Simulation summary

formula  symmetry  functional  result
NiRb$_2$Br$_5$  I4mm  PBE0  maximum atom-resolved spin moment 1.035 Bohr magnetons
BiRb$_2$OF$_5$  I4mm  PBE0  atomic volume 21.3 Å3/atom